Task: estimate the r²SCAN+rVV10 result for HfMo2(110)/NaO(10-10) (remark: this method failed a lab check: work of separation).
Answer: interfacial work of separation 5.08 J/m2

Q: What does r²SCAN+rVV10 give for P21/c SrNb2O6(101) on Fdd2 PdF4(110)?
A: The interfacial work of separation is 1.50 J/m2, the shortest distance across the interface is 1.98 Å and the interfacial dipole is -1.03 eV.

Task: estimate the r²SCAN+rVV10 result for As2O5(100)/ZrCoBi(100).
Answer: interfacial work of separation 2.78 J/m2, shortest distance across the interface 1.87 Å and interfacial dipole 3.73 eV

Q: What does r²SCAN+rVV10 give for ScPd3(100)/ZnIn2Se4(100)?
A: The shortest distance across the interface is 2.42 Å and the interfacial dipole is -0.945 eV.

Task: estimate the r²SCAN+rVV10 with HSE06 band edges result for CuInSe2(101) covered by TiO2(110) [P4_2/mnm].
Answer: valence band offset ΔE_v (positive if lower in CuInSe2) -2.49 eV and conduction band offset ΔE_c (positive if lower in CuInSe2) 0.147 eV

Q: What does r²SCAN+rVV10 with HSE06 band edges give for Mo0.75W0.25Te2 on ZrSeS (remark: unreliable, as it has next to no gap)?
A: The conduction band offset ΔE_c (positive if lower in ZrSeS) is 1.07 eV.

Task: estimate the r²SCAN+rVV10 result for Pmmn Cu3Ge(001) on P-3m1 HfSe2(0001), fit 2 (remark: this method failed a lab check: work of separation).
Answer: interfacial work of separation 0.486 J/m2

Task: estimate the r²SCAN+rVV10 with HSE06 band edges result for Mo0.5W0.5Te2 on SiH.
Answer: conduction band offset ΔE_c (positive if lower in SiH) -0.969 eV

Task: estimate the r²SCAN+rVV10 result for Sc3InN(111)/NbTe2(20-1).
Answer: interfacial work of separation 1.71 J/m2, shortest distance across the interface 2.90 Å and Φ(Sc3InN) − Φ(NbTe2) -0.971 eV

Task: estimate the r²SCAN+rVV10 with HSE06 band edges result for Cu2ZnGeTe4(001) contacted by Ni3Sn4(001) (remark: this method failed a lab check: a barrier's change between two metals on one substrate).
Answer: electron barrier height 0.144 eV and hole barrier height 0.245 eV

Task: estimate the r²SCAN+rVV10 result for Amm2 BaTiO3(010) on Pbam Bi2Al4O9(010).
Answer: interfacial work of separation 0.584 J/m2, shortest distance across the interface 2.25 Å and interfacial dipole 1.00 eV

Task: estimate the r²SCAN+rVV10 result for Fm-3m Ir(111) on Pm-3m NdZn(111).
Answer: interfacial work of separation 3.85 J/m2, shortest distance across the interface 2.58 Å and Φ(Ir) − Φ(NdZn) 1.92 eV